Relaxed structures from a DFT study of CHOH adsorbed on Ru(10-15) precovered with 8.9 CO per nm²

They can include metastable forms and reference structures, such as a clean host or a free molecule. Learned potentials proposed many of the starting structures, and made any amorphous part.

A slab (C13H2O13Ru80), relaxed in rev-vdW-DF2 with the first 40 atoms held:
108
Lattice="12.5651 0 0 -1.1695 10.7792 0 0 0 22.5" pbc="T T F"
Ru 6.883 0.747 6
Ru 6.591 3.442 6
Ru 6.299 6.136 6
Ru 6.006 8.831 6
Ru 0.308 0.034 6.134
Ru 0.016 2.728 6.134
Ru -0.276 5.423 6.134
Ru -0.569 8.118 6.134
Ru 4.544 1.856 6.804
Ru 4.252 4.551 6.804
Ru 3.96 7.246 6.804
Ru 3.667 9.941 6.804
Ru 10.535 1.143 6.937
Ru 10.242 3.838 6.937
Ru 9.95 6.533 6.937
Ru 9.657 9.227 6.937
Ru 2.498 0.271 7.607
Ru 2.205 2.966 7.607
Ru 1.913 5.661 7.607
Ru 1.621 8.355 7.607
Ru 8.196 2.252 7.741
Ru 7.903 4.947 7.741
Ru 7.611 7.642 7.741
Ru 7.318 10.337 7.741
Ru 0.159 1.381 8.411
Ru -0.134 4.075 8.411
Ru -0.426 6.77 8.411
Ru -0.718 9.465 8.411
Ru 6.149 0.667 8.544
Ru 5.857 3.362 8.544
Ru 5.564 6.057 8.544
Ru 5.272 8.752 8.544
Ru 10.385 2.49 9.214
Ru 10.092 5.185 9.214
Ru 9.8 7.88 9.214
Ru 9.508 10.574 9.214
Ru 3.81 1.777 9.348
Ru 3.518 4.471 9.348
Ru 3.225 7.166 9.348
Ru 2.933 9.861 9.348
Ru 8.345 0.904 9.992
Ru 8.04 3.597 9.996
Ru 7.761 6.295 9.994
Ru 7.459 8.985 9.993
Ru 1.76 0.192 10.12
Ru 1.472 2.891 10.119
Ru 1.172 5.586 10.114
Ru 0.894 8.273 10.12
Ru 6.002 2.019 10.776
Ru 5.7 4.701 10.779
Ru 5.41 7.417 10.761
Ru 5.118 10.085 10.77
Ru 11.972 1.295 10.921
Ru 11.655 3.99 10.892
Ru 11.395 6.694 10.924
Ru 11.073 9.382 10.895
Ru 3.938 0.412 11.574
Ru 3.333 5.821 11.593
Ru 3.075 8.508 11.643
Ru 9.632 2.411 11.692
Ru 3.633 3.117 11.683
Ru 9.343 5.103 11.69
Ru 9.053 7.801 11.694
Ru 8.766 10.48 11.687
Ru 1.556 1.541 12.347
Ru 1.041 6.937 12.319
Ru 1.236 4.268 12.418
Ru 6.713 8.91 12.449
Ru 0.691 9.596 12.434
Ru 7.651 0.792 12.545
Ru 7.34 3.537 12.462
Ru 7.028 6.223 12.547
Ru 11.801 2.64 13.19
Ru 11.506 5.36 13.197
Ru 11.238 8.033 13.195
Ru 10.926 10.731 13.196
Ru 5.052 4.621 13.341
Ru 5.354 1.933 13.373
Ru 4.694 7.326 13.36
Ru 4.453 9.969 13.367
C 3.413 2.081 13.579
C 8.324 0.883 14.32
O 2.476 1.832 14.329
C 1.437 4.538 14.304
C 7.708 6.31 14.32
C 1.048 9.501 14.302
C 10.663 3.903 14.425
C 10.036 9.265 14.374
C 6.058 3.43 14.689
C 11.821 1.272 14.764
C 11.258 6.668 14.767
C 5.323 0.621 14.915
C 4.608 5.928 14.857
C 4.719 8.662 14.97
O 9.242 9.171 15.236
O 9.935 3.814 15.337
O 8.675 0.927 15.418
O 1.593 4.68 15.44
O 8.065 6.361 15.416
H 6.611 8.796 15.414
O 1.285 9.441 15.432
H 3.787 8.604 15.564
O 6.61 3.484 15.726
O 11.795 1.28 15.933
O 11.235 6.693 15.937
O 5.737 8.742 15.854
O 4.343 5.836 15.996
O 5.106 0.546 16.061

A slab (C13H2O13Ru80), relaxed in rev-vdW-DF2 with the first 40 atoms held:
108
Lattice="12.5651 0 0 -1.1695 10.7792 0 0 0 22.5" pbc="T T F"
Ru 6.883 0.747 6
Ru 6.591 3.442 6
Ru 6.299 6.136 6
Ru 6.006 8.831 6
Ru 0.308 0.034 6.134
Ru 0.016 2.728 6.134
Ru -0.276 5.423 6.134
Ru -0.569 8.118 6.134
Ru 4.544 1.856 6.804
Ru 4.252 4.551 6.804
Ru 3.96 7.246 6.804
Ru 3.667 9.941 6.804
Ru 10.535 1.143 6.937
Ru 10.242 3.838 6.937
Ru 9.95 6.533 6.937
Ru 9.657 9.227 6.937
Ru 2.498 0.271 7.607
Ru 2.205 2.966 7.607
Ru 1.913 5.661 7.607
Ru 1.621 8.355 7.607
Ru 8.196 2.252 7.741
Ru 7.903 4.947 7.741
Ru 7.611 7.642 7.741
Ru 7.318 10.337 7.741
Ru 0.159 1.381 8.411
Ru -0.134 4.075 8.411
Ru -0.426 6.77 8.411
Ru -0.718 9.465 8.411
Ru 6.149 0.667 8.544
Ru 5.857 3.362 8.544
Ru 5.564 6.057 8.544
Ru 5.272 8.752 8.544
Ru 10.385 2.49 9.214
Ru 10.092 5.185 9.214
Ru 9.8 7.88 9.214
Ru 9.508 10.574 9.214
Ru 3.81 1.777 9.348
Ru 3.518 4.471 9.348
Ru 3.225 7.166 9.348
Ru 2.933 9.861 9.348
Ru 8.339 0.902 9.999
Ru 8.026 3.599 10.002
Ru 7.749 6.294 9.997
Ru 7.455 8.988 9.995
Ru 1.761 0.189 10.115
Ru 1.473 2.894 10.128
Ru 1.169 5.582 10.135
Ru 0.889 8.272 10.13
Ru 5.996 2.016 10.771
Ru 5.706 4.709 10.763
Ru 5.411 7.42 10.759
Ru 5.117 10.077 10.77
Ru 11.963 1.296 10.916
Ru 11.67 3.985 10.92
Ru 11.382 6.689 10.909
Ru 11.078 9.39 10.901
Ru 3.937 0.417 11.58
Ru 3.64 3.107 11.638
Ru 3.312 5.819 11.578
Ru 3.052 8.518 11.637
Ru 9.655 2.378 11.715
Ru 9.356 5.144 11.718
Ru 9.049 7.791 11.69
Ru 8.757 10.487 11.693
Ru 0.984 6.896 12.33
Ru 1.592 1.539 12.407
Ru 1.309 4.245 12.35
Ru 0.694 9.586 12.435
Ru 7.6 0.79 12.542
Ru 6.991 6.248 12.544
Ru 6.738 8.912 12.461
Ru 7.326 3.522 12.551
C 9.23 3.732 13.233
Ru 11.233 8.009 13.186
Ru 10.89 10.729 13.221
Ru 5.292 1.968 13.334
Ru 11.877 2.649 13.28
Ru 4.967 4.585 13.299
Ru 11.614 5.363 13.272
Ru 4.653 7.357 13.314
Ru 4.413 9.99 13.347
C 2.079 1.493 14.255
O 9.963 3.811 14.253
C 1.13 9.215 14.257
C 8.198 0.805 14.356
C 7.541 6.345 14.369
C 10.059 9.277 14.417
C 0.015 4.08 14.623
O 1.419 4.184 14.571
C 4.076 5.915 14.594
C 11.686 1.221 14.801
C 5.684 3.384 14.807
C 11.342 6.706 14.809
C 5.21 0.547 14.851
C 4.961 8.669 14.856
H 1.837 4.874 15.151
O 9.323 9.138 15.317
O 2.304 1.47 15.386
O 1.393 9.01 15.365
O 8.52 0.83 15.461
O 7.87 6.378 15.472
O 3.392 5.792 15.561
H -0.368 4.078 15.658
O 6.048 3.452 15.921
O 4.991 0.553 16
O 11.489 1.241 15.954
O 11.3 6.742 15.98
O 5.275 8.673 15.986

A slab (C13H2O13Ru80), relaxed in rev-vdW-DF2 with the first 40 atoms held:
108
Lattice="12.5651 0 0 -1.1695 10.7792 0 0 0 22.5" pbc="T T F"
Ru 6.883 0.747 6
Ru 6.591 3.442 6
Ru 6.299 6.136 6
Ru 6.006 8.831 6
Ru 0.308 0.034 6.134
Ru 0.016 2.728 6.134
Ru -0.276 5.423 6.134
Ru -0.569 8.118 6.134
Ru 4.544 1.856 6.804
Ru 4.252 4.551 6.804
Ru 3.96 7.246 6.804
Ru 3.667 9.941 6.804
Ru 10.535 1.143 6.937
Ru 10.242 3.838 6.937
Ru 9.95 6.533 6.937
Ru 9.657 9.227 6.937
Ru 2.498 0.271 7.607
Ru 2.205 2.966 7.607
Ru 1.913 5.661 7.607
Ru 1.621 8.355 7.607
Ru 8.196 2.252 7.741
Ru 7.903 4.947 7.741
Ru 7.611 7.642 7.741
Ru 7.318 10.337 7.741
Ru 0.159 1.381 8.411
Ru -0.134 4.075 8.411
Ru -0.426 6.77 8.411
Ru -0.718 9.465 8.411
Ru 6.149 0.667 8.544
Ru 5.857 3.362 8.544
Ru 5.564 6.057 8.544
Ru 5.272 8.752 8.544
Ru 10.385 2.49 9.214
Ru 10.092 5.185 9.214
Ru 9.8 7.88 9.214
Ru 9.508 10.574 9.214
Ru 3.81 1.777 9.348
Ru 3.518 4.471 9.348
Ru 3.225 7.166 9.348
Ru 2.933 9.861 9.348
Ru 8.344 0.906 9.995
Ru 8.043 3.598 10.002
Ru 7.759 6.295 9.993
Ru 7.455 8.988 9.992
Ru 1.758 0.189 10.113
Ru 1.473 2.888 10.118
Ru 1.169 5.584 10.12
Ru 0.888 8.271 10.127
Ru 5.996 2.021 10.769
Ru 5.711 4.702 10.765
Ru 5.413 7.415 10.759
Ru 5.126 10.085 10.76
Ru 11.972 1.297 10.919
Ru 11.659 3.982 10.897
Ru 11.396 6.691 10.926
Ru 11.073 9.389 10.896
Ru 3.933 0.426 11.581
Ru 3.643 3.116 11.638
Ru 3.336 5.825 11.582
Ru 3.072 8.504 11.631
Ru 9.633 2.412 11.699
Ru 9.34 5.102 11.697
Ru 9.047 7.8 11.694
Ru 8.758 10.484 11.694
Ru 1.044 6.924 12.325
Ru 1.633 1.538 12.411
Ru 1.265 4.249 12.436
Ru 6.72 8.909 12.443
Ru 0.694 9.592 12.438
Ru 7.614 0.813 12.547
Ru 7.312 3.523 12.46
Ru 7.024 6.225 12.546
Ru 11.802 2.636 13.205
Ru 11.522 5.362 13.191
Ru 11.236 8.019 13.19
Ru 10.917 10.728 13.206
Ru 5.297 1.96 13.33
Ru 4.996 4.598 13.315
Ru 4.695 7.345 13.345
Ru 4.424 9.996 13.345
C 8.222 0.911 14.347
C 2.092 1.592 14.264
C 1.447 4.571 14.312
C 7.652 6.255 14.341
C 1.071 9.252 14.275
C 9.977 9.27 14.314
C 10.623 3.87 14.375
C 11.634 1.253 14.75
C 5.765 3.367 14.778
C 4.553 5.929 14.826
C 11.2 6.665 14.759
C 5.239 0.587 14.853
C 4.707 8.683 14.956
O 9.15 9.147 15.143
O 9.852 3.814 15.255
O 2.303 1.626 15.398
O 1.577 4.735 15.449
O 7.986 6.278 15.444
H 6.604 8.851 15.381
O 1.319 9.063 15.39
O 8.532 0.954 15.456
H 3.784 8.603 15.561
O 5.733 8.774 15.829
O 11.49 1.237 15.91
O 6.22 3.417 15.859
O 11.138 6.673 15.928
O 5.012 0.568 16.003
O 4.267 5.869 15.962

A slab (C13H2O13Ru80), relaxed in rev-vdW-DF2 with the first 40 atoms held:
108
Lattice="12.5651 0 0 -1.1695 10.7792 0 0 0 22.5" pbc="T T F"
Ru 6.883 0.747 6
Ru 6.591 3.442 6
Ru 6.299 6.136 6
Ru 6.006 8.831 6
Ru 0.308 0.034 6.134
Ru 0.016 2.728 6.134
Ru -0.276 5.423 6.134
Ru -0.569 8.118 6.134
Ru 4.544 1.856 6.804
Ru 4.252 4.551 6.804
Ru 3.96 7.246 6.804
Ru 3.667 9.941 6.804
Ru 10.535 1.143 6.937
Ru 10.242 3.838 6.937
Ru 9.95 6.533 6.937
Ru 9.657 9.227 6.937
Ru 2.498 0.271 7.607
Ru 2.205 2.966 7.607
Ru 1.913 5.661 7.607
Ru 1.621 8.355 7.607
Ru 8.196 2.252 7.741
Ru 7.903 4.947 7.741
Ru 7.611 7.642 7.741
Ru 7.318 10.337 7.741
Ru 0.159 1.381 8.411
Ru -0.134 4.075 8.411
Ru -0.426 6.77 8.411
Ru -0.718 9.465 8.411
Ru 6.149 0.667 8.544
Ru 5.857 3.362 8.544
Ru 5.564 6.057 8.544
Ru 5.272 8.752 8.544
Ru 10.385 2.49 9.214
Ru 10.092 5.185 9.214
Ru 9.8 7.88 9.214
Ru 9.508 10.574 9.214
Ru 3.81 1.777 9.348
Ru 3.518 4.471 9.348
Ru 3.225 7.166 9.348
Ru 2.933 9.861 9.348
Ru 8.342 0.907 9.993
Ru 8.043 3.599 10.002
Ru 7.76 6.295 9.996
Ru 7.455 8.987 9.99
Ru 1.754 0.196 10.122
Ru 1.469 2.882 10.129
Ru 1.173 5.576 10.112
Ru 0.892 8.278 10.118
Ru 5.998 2.022 10.765
Ru 5.71 4.701 10.765
Ru 5.41 7.417 10.763
Ru 5.125 10.086 10.759
Ru 11.979 1.3 10.926
Ru 11.658 4 10.899
Ru 11.388 6.689 10.92
Ru 11.074 9.371 10.894
Ru 3.921 0.426 11.58
Ru 3.631 3.116 11.631
Ru 3.347 5.827 11.581
Ru 3.083 8.513 11.633
Ru 9.632 2.408 11.698
Ru 9.343 5.098 11.7
Ru 9.045 7.806 11.695
Ru 8.753 10.489 11.692
Ru 1.623 1.538 12.329
Ru 1.277 4.204 12.441
Ru 1.053 6.93 12.408
Ru 6.721 8.913 12.444
Ru 0.682 9.64 12.435
Ru 7.606 0.817 12.548
Ru 7.311 3.52 12.46
Ru 7.025 6.225 12.547
Ru 11.83 2.629 13.189
Ru 11.511 5.343 13.209
Ru 11.207 8.028 13.204
Ru 10.929 10.748 13.191
Ru 5.264 1.961 13.318
Ru 4.999 4.603 13.315
Ru 4.418 9.996 13.345
Ru 4.719 7.346 13.359
C 8.224 0.92 14.345
C 1.683 3.906 14.284
C 7.635 6.257 14.349
C 1.498 7.022 14.258
C 9.956 9.246 14.296
C 0.842 9.996 14.306
C 10.642 3.897 14.392
C 5.122 0.601 14.829
C 11.774 1.256 14.758
C 5.774 3.339 14.764
C 4.635 5.916 14.849
C 11.046 6.66 14.75
C 4.712 8.698 14.96
O 9.118 9.186 15.122
O 9.88 3.774 15.273
O 8.552 0.967 15.449
O 1.932 3.738 15.4
O 1.71 7.084 15.392
H 6.599 8.922 15.399
O 0.978 10.169 15.442
O 7.944 6.279 15.459
H 3.787 8.593 15.56
O 6.238 3.388 15.841
O 5.729 8.819 15.839
O 11.701 1.263 15.925
O 10.898 6.654 15.91
O 4.833 0.572 15.965
O 4.391 5.86 15.994

A slab (C12O12Ru80), relaxed in rev-vdW-DF2 with the first 40 atoms held:
104
Lattice="12.5651 0 0 -1.1695 10.7792 0 0 0 22.5" pbc="T T F"
Ru 6.883 0.747 6
Ru 6.591 3.442 6
Ru 6.299 6.136 6
Ru 6.006 8.831 6
Ru 0.308 0.034 6.134
Ru 0.016 2.728 6.134
Ru -0.276 5.423 6.134
Ru -0.569 8.118 6.134
Ru 4.544 1.856 6.804
Ru 4.252 4.551 6.804
Ru 3.96 7.246 6.804
Ru 3.667 9.941 6.804
Ru 10.535 1.143 6.937
Ru 10.242 3.838 6.937
Ru 9.95 6.533 6.937
Ru 9.657 9.227 6.937
Ru 2.498 0.271 7.607
Ru 2.205 2.966 7.607
Ru 1.913 5.661 7.607
Ru 1.621 8.355 7.607
Ru 8.196 2.252 7.741
Ru 7.903 4.947 7.741
Ru 7.611 7.642 7.741
Ru 7.318 10.337 7.741
Ru 0.159 1.381 8.411
Ru -0.134 4.075 8.411
Ru -0.426 6.77 8.411
Ru -0.718 9.465 8.411
Ru 6.149 0.667 8.544
Ru 5.857 3.362 8.544
Ru 5.564 6.057 8.544
Ru 5.272 8.752 8.544
Ru 10.385 2.49 9.214
Ru 10.092 5.185 9.214
Ru 9.8 7.88 9.214
Ru 9.508 10.574 9.214
Ru 3.81 1.777 9.348
Ru 3.518 4.471 9.348
Ru 3.225 7.166 9.348
Ru 2.933 9.861 9.348
Ru 8.334 0.901 9.994
Ru 8.025 3.598 10.012
Ru 7.745 6.297 9.992
Ru 7.452 8.988 9.994
Ru 1.757 0.192 10.117
Ru 1.469 2.893 10.115
Ru 1.171 5.579 10.133
Ru 0.888 8.272 10.124
Ru 5.998 2.022 10.774
Ru 5.713 4.707 10.768
Ru 5.408 7.42 10.763
Ru 5.111 10.078 10.771
Ru 11.975 1.307 10.94
Ru 11.683 3.986 10.917
Ru 11.084 9.389 10.893
Ru 11.397 6.688 10.954
Ru 3.934 0.416 11.58
Ru 3.636 3.116 11.639
Ru 3.311 5.819 11.581
Ru 3.051 8.526 11.642
Ru 9.653 2.375 11.714
Ru 9.344 5.148 11.714
Ru 9.04 7.795 11.685
Ru 8.746 10.486 11.686
Ru 1.277 4.254 12.333
Ru 1.005 6.89 12.34
Ru 1.602 1.584 12.44
Ru 0.702 9.607 12.422
Ru 7.595 0.791 12.541
Ru 6.991 6.249 12.542
Ru 6.728 8.909 12.461
Ru 7.351 3.526 12.578
Ru 11.869 2.691 13.168
C 9.306 3.743 13.212
Ru 11.617 5.336 13.171
Ru 11.23 8.011 13.208
Ru 10.874 10.738 13.229
Ru 5.291 1.968 13.321
Ru 4.97 4.585 13.295
Ru 4.646 7.353 13.325
Ru 4.409 9.992 13.349
O 10.173 3.835 14.165
C 2.061 1.938 14.259
C 9.975 9.244 14.342
C 1.035 9.453 14.298
C 8.185 0.814 14.357
C 7.539 6.336 14.369
C 4.211 5.914 14.704
C 5.129 0.549 14.83
C 11.707 1.058 14.785
C 5.771 3.386 14.771
C 11.228 6.832 14.773
C 4.96 8.681 14.859
O 9.203 9.127 15.218
O 2.282 2.141 15.374
O 1.246 9.374 15.43
O 8.508 0.847 15.461
O 7.86 6.362 15.474
O 3.691 5.785 15.747
O 11.532 1.39 15.888
O 6.174 3.441 15.873
O 11.152 6.544 15.902
O 4.827 0.569 15.961
O 5.283 8.699 15.986
